Simulation summary

According to r²SCAN on HSE06 geometries, Fe on Si's site in α-quartz SiO2 [P3221] (charge -1, spin 5/2, about C2 symmetry, nucleus: O with 2 Si at 1.61 to 1.63 Å, 4.31 Å from the atom with the most spin, mean of 2 alike) has a quadrupole coupling eQVzz/h of ¹⁷O of -4.83 MHz and a net spin on the atom (in its Voronoi cell) of 0.006 electrons. At the RPBE//r²SCAN+rVV10 level, the etch reaction AlF3(s) + 2 HBr(g) → AlFBr2(g) + 2 HF(g) of bulk solid phase of AlF₃ [R-3c] (remark: only r2SCAN+rVV10 has a lab check's verdict) shows an overall reaction energy per atom removed of 2.20 eV. At the transition-state theory on ωB97M(2)//PBE0-D3(BJ) level, the gas-phase reaction Ga(iPr)3 → GaH(iPr)2 + propene (remark: not checked against measurements) shows a log10 of the high-pressure rate constant in s⁻¹ (200 °C) of -2.5, a log10 of the high-pressure rate constant in s⁻¹ (300 °C) of 0.2 and a log10 of the high-pressure rate constant in s⁻¹ (400 °C) of 2.2. At the optB88-vdW//rev-vdW-DF2 level, the reaction Rh(chd)* + O* → Rh(cyclo[CH2CHCHCHCHCH])* + OH* on Rh(211) (chd: 1,3-cyclohexadiene) (remark: the same calculation in rev-vdW-DF2 missed its lab check) shows an activation barrier from the separately adsorbed reactants of 1.26 eV. At the detailed balance with unit sticking on rev-vdW-DF2 level, PF3 adsorbed on Ir(111) (remark: this method missed its lab check on binding energies) shows a log10 of the desorption rate constant in s⁻¹ (200 °C) of -3.1, a log10 of the desorption rate constant in s⁻¹ (300 °C) of 0.3 and a log10 of the desorption rate constant in s⁻¹ (400 °C) of 2.6. According to RPA+rSE@PBEsol//r²SCAN+rVV10, HfCl₄ on the bare InP(110) surface (coverage 0.68 per nm², intact) (remark: not checked against measurements) has an adsorption energy (negative if bound) of -1.53 eV. At the optB88-vdW//rev-vdW-DF2 level, molybdenum triiodide [P6₃/mcm, No. 193] (remark: not checked against measurements; has imaginary modes; open d shells are described poorly without a U) shows an energy of formation (from solid Mo and I₂ gas) of -0.56 eV/atom. At the r²SCAN-D4//ωB97X-D3(BJ) level, the gas-phase dissociation SnMe2(vinyl) → SnMe2 + C2H3 (remark: not checked against measurements) shows a bond dissociation energy at 0 K of 1.96 eV. At the rev-vdW-DF2//r²SCAN+rVV10 level, the etch step (*Si)SiF3 + H2O2(g) → *Si(OH) + SiF3(OH)(g) (H2O2 breaking the last Si-Si back bond; once the site has reacted with 2 HF) on Si(111), with one H on each top Si atom (1.15 nm² cell) (remark: r2SCAN+rVV10 missed its lab check on barriers; a lower path may exist) shows an activation barrier (from the adsorbed state) of 0.63 eV, a transition-state energy (relative to the separated reactants) of 0.37 eV, a reverse barrier (from the adsorbed products) of 5.69 eV and an overall barrier (largest rise from any state to a later one, desorption included) of 0.63 eV. At the BEEF-vdW on rescaled rev-vdW-DF2 geometries level, Si in place of one Pt atom 4.0 Å below the Si-terminated PtSi(011) surface (axes b < a < c) (remark: the same calculation in rev-vdW-DF2 missed its lab check on pure metals) shows a substitution energy (Si taken from solid Si, Pt returned to solid Pt) of 2.70 eV. At the HSE06 on r²SCAN+rVV10 geometries level, tetragonal (P42/nmc) ZrO2 with Ge on 6.25% of the cation sites (clamped to the polar phase's (001) plane at -1% biaxial strain, in its own lowest orientation, one quasi-random Zr30Ge2O64 cell) (remark: the same calculation in r2SCAN+rVV10 missed its lab check) shows an energy relative to the polar Pca21 film of -12.6 meV per formula unit. According to optB88-vdW//r²SCAN+rVV10, the reaction O-H* + SiMe2Cl2 → O-SiMe2Cl* + HCl (SiMe2Cl2 = dichlorodimethylsilane) on OH-terminated amorphous Al₂O₃ (7.2 OH nm⁻²) (1.11 nm² cell) (remark: r2SCAN+rVV10 missed its lab check on barriers; one patch of a glass that a learned potential made; the slab has a lower form) has an activation barrier (from the adsorbed state) of 0.02 eV and a transition-state energy (relative to the separated reactants) of -0.97 eV. According to LC-ωPBE-D3(BJ)/SMD//B3LYP-D4 with no outer waters, the aqueous conversion of [Hf(OH)4(H2O)2] (distorted octahedral, singlet) to [Hf(OH)4(H2O)] (trigonal bipyramidal, singlet) (balanced by liquid water) (remark: not checked against measurements) has a standard Gibbs energy change at 25 °C of 7.1 kJ/mol. According to r²SCAN+rVV10, CO/AlN(0001) with NH₂ and NH₃ on the top-layer Al atoms in a 3:1 ratio (coverage 1.00 per nm², intact) (remark: the slab has an unscreened polarization field) has a net Bader charge on the adsorbate of -0.02 e and a vacuum level shift on adsorption of 0.05 eV. At the HSE06 (partly with r²SCAN force constants) + T-matrix and Boltzmann transport level, a P-for-Hf substitution in baddeleyite-type hafnium oxide (charge +1, P relaxed off the site, no free-carrier scattering, 1e20 defects/cm³) (remark: the same calculation in r2SCAN missed its lab check on dopants that give free carriers; the host's anharmonic force constants fit less well than usual) shows a mean phonon-defect scattering rate from the mass change alone (1.5 THz) of 0.68 ns⁻¹, a mean phonon-defect scattering rate from the mass change alone (2 THz) of 2.1 ns⁻¹, a mean phonon-defect scattering rate from the mass change alone (3 THz) of 12 ns⁻¹, a mean phonon-defect scattering rate from the mass change alone (4 THz) of 37 ns⁻¹, a mean phonon-defect scattering rate from the mass change alone (6 THz) of 51 ns⁻¹ and a mean phonon-defect scattering rate from the mass change alone (8 THz) of 20 ns⁻¹. At the rev-vdW-DF2 level, a single platinum atom substituted into the tungsten lattice 2.2 Å beneath the (110) face shows a height of Pt above the clean surface's top atoms of -2.26 Å, a displacement of Pt from the lattice site of 0.09 Å, a distance from Pt to the nearest W of 2.73 Å, a Bader charge of Pt of -1.09 e and a largest displacement of a host atom of 0.10 Å. According to r²SCAN+rVV10, a short-circuited WN(0001)/Hf₀.₅Zr₀.₅O₂(111)/WN(0001) capacitor with a polar Pca2_1 film and W-terminated electrodes (6 cation planes thick, ordered alloy, NiAs-type WN strained to fit the film, abrupt single-domain model, polarization counted from cubic fluorite, planes counted from the interface that the polarization points away from) (remark: not checked against measurements) has an out-of-plane polar cation-anion offset in cation plane 1 of 0.19 Å, an out-of-plane polar cation-anion offset in cation plane 2 of 0.20 Å, an out-of-plane polar cation-anion offset in cation plane 3 of 0.20 Å, an out-of-plane polar cation-anion offset in cation plane 4 of 0.20 Å, an out-of-plane polar cation-anion offset in cation plane 5 of 0.19 Å and an out-of-plane polar cation-anion offset in cation plane 6 of 0.23 Å. According to PBEsol, titanium disilicide [Fddd, No. 70] (C54 structure, axes b < a < c, in uniaxial strain normal to (100), lateral lattice held) has a true tensile stress (at 15% tensile strain) of 24.2 GPa, a true tensile stress (at 15.4% tensile strain) of 23.8 GPa, a true tensile stress (at 15.8% tensile strain) of 20.9 GPa, a true tensile stress (at 16.5% tensile strain) of 18.5 GPa and a true tensile stress (at 18% tensile strain) of 16.6 GPa. According to scalar-relativistic MP2, an isolated pair of neutral Cr and Ga atoms (lowest electronic state found, relative to the separate atoms) (remark: not checked against measurements) has an interaction energy (0.25 Å apart) of 7996.1 eV, an interaction energy (0.3 Å apart) of 5183.5 eV, an interaction energy (0.35 Å apart) of 3554.7 eV, an interaction energy (0.4 Å apart) of 2505.4 eV, an interaction energy (0.45 Å apart) of 1728.9 eV and an interaction energy (0.5 Å apart) of 1218.1 eV. At the ωB97M-V/SMD//B3LYP-D4 with no outer waters level, the aqueous conversion of [WOF(OH)2(H2O)2] (distorted octahedral, doublet) to [WOF(OH)2(H2O)] (trigonal bipyramidal, doublet) (balanced by liquid water) (remark: not checked against measurements) shows a standard Gibbs energy change at 25 °C of 8.8 kJ/mol. At the r²SCAN ΔSCF level, Ti on Zr's site in monoclinic ZrO2 [P21/c] (charge 0, atom: O with 1 Ti at 1.88 Å and 2 Zr at 2.14 to 2.21 Å, 1.9 Å from the defect) (remark: such values missed their lab check) shows a core-level O 1s binding-energy shift (relative to the same site in the perfect crystal) of 0.13 eV, a core-level O 1s binding-energy shift (relative to the mean over O's sites in the perfect crystal) of -0.09 eV, an initial-state part of the O 1s shift (relative to the same site in the perfect crystal) of 0.37 eV and a final-state (screening) part of the O 1s shift (relative to the same site in the perfect crystal) of -0.24 eV. According to HSE06 on r²SCAN geometries, an O atom (bonded to 2 Ga and 2 Zn; 3.84 Å from the defect) at interstitial H (charge +1; as a hydroxyl; nearest metals Zn at 2.4 Å, Zn at 2.5 Å, Zn at 2.5 Å, Zn at 2.6 Å and Ga at 2.8 Å) in amorphous phase of In-Ga-Zn-O with 1:3:6 cation stoichiometry (remark: such values missed their lab check; a learned potential made the glass) has a quadrupole coupling C_Q of ¹⁷O of -2.42 MHz. According to PBEsol, O substituting for Si in an off-center position in palladium monosilicide [Pnma, No. 62] (remark: not checked against measurements) has a formation energy relative to that of O's most stable site (extreme Pd-rich limit, where a native defect costs no energy) of 0.00 eV, a formation energy relative to that of O's most stable site (extreme Si-rich limit, where a native defect costs no energy) of 2.97 eV and a formation energy relative to that of O's most stable site (chemical potentials midway between their two extremes) of 1.37 eV. According to RPBE ΔSCF on r²SCAN+rVV10 geometries, a surface Ni atom (bonded to H, 6 Al and 4 Ni, and to 2 B of the adsorbate; level with the adsorbate-free surface's top heavy atom) beside reacted B2H6 (split into B2H5 (on Al and Ni) and H (on Ni)) on clean NiAl(110) slab (coverage 1.08 per nm²) (remark: its lab check passed, but had no case like this; other products may be lower) has a core-level Ni 2p3/2 binding energy (from the Fermi level, calibrated to one measured line) of 853.25 eV and a core-level Ni 2p3/2 binding-energy shift (relative to the substrate's own line) of 0.38 eV. At the r²SCAN level, the 11 non-hydroxyl O atoms (those within 4 Å of the defect) at interstitial H (charge +1; as a hydroxyl; nearest metals Ga at 2.5 Å, Ga at 2.5 Å, Zn at 2.6 Å, In at 2.9 Å and In at 3.2 Å) in amorphous InGaZnO₄ with a low mass density of 4.75 g cm⁻³ (remark: not checked against measurements; a learned potential made the glass; the structure isn't a minimum in HSE06; without the cell's charged background, about 0.2 eV higher per unit of positive charge) shows a mean initial-state O 1s binding-energy shift (relative to the same atoms without the defect) of 0.21 eV. At the RPBE level, a single Cu adatom on 1 ML pseudomorphic Ni/Co(0001) (remark: the added element's arrangement is assumed) shows a distance to the nearest Ni atom (at its lowest site) of 2.43 Å, a height above the clean surface's outermost atom (at its lowest site) of 1.93 Å, a Bader charge (at its lowest site) of 0.04 e, a magnitude of its Hirshfeld spin moment (at its lowest site) of 0.02 μB and an energy in the hcp hollow less that in the fcc hollow of 0.007 eV. According to PBE0-D3(BJ) on r²SCAN+rVV10 geometries, the reaction Si-C + HF → Si-F + H-C of one molecule with one Si-C bond in amorphous silicon oxycarbide with 9% C and no H (modelled as Si42C10O64) (at one 1.97 Å bond picked for a low transition state, with the attacked Si bonded to 2 O and 2 C, and the leaving C to 4 Si at angles of 84°, 104° and 129° to the bond) (remark: barely checked against measurements; the glass is a bond-switching model; probably about 0.2 eV too low, to judge by coupled cluster on molecules) has a transition-state energy (relative to the free gas and the empty glass) of 0.90 eV and an activation barrier (from the molecule's lowest state beside the bond) of 1.36 eV. At the RPBE//rev-vdW-DF2 level, splitting of an adsorbed CH species into atomic C and atomic H, both adsorbed on Ru(101̄1) shows an activation barrier from the adsorbed reactant of 0.97 eV. According to rev-vdW-DF2, Co(CO) adsorbed on Co/Si-terminated CoSi(100) precovered with 13.7 Si per nm² (1.17 nm² cell) has a shortest bond from adsorbate Co to surface Si of 2.25 Å, a shortest bond from adsorbate Co to surface Co of 2.59 Å, a Co-C bond length within the adsorbate of 1.75 Å and a C-O bond length within the adsorbate of 1.16 Å. At the B2GP-PLYP-D3(BJ)//ωB97X-D3(BJ) level, gaseous Hf(OMe)4(OH2) (name: aquatetramethoxohafnium) (remark: not checked against measurements) shows a vertical ionization energy of 9.31 eV and an adiabatic ionization energy of 8.45 eV. At the RPBE level, interstitial F next to interstitial H in diamond-cubic Ge [Fd-3m] (at the measured lattice, charge 0, C3v symmetry, local vibrational mode: the 2nd highest of 3, mainly a stretch of Ge-F) (remark: the structure may be metastable in r2SCAN) shows a harmonic wavenumber (64-site cell, one k-point) of 391 cm-1. According to CCSD(T)//ωB97X-D3(BJ), the EI fragmentation SnH₃(NH₂) + e⁻ → [NH₂]⁺ + SnH₃ + 2e⁻ (gas phase) (remark: not checked against measurements) has a thermochemical threshold energy at 0 K of 14.28 eV.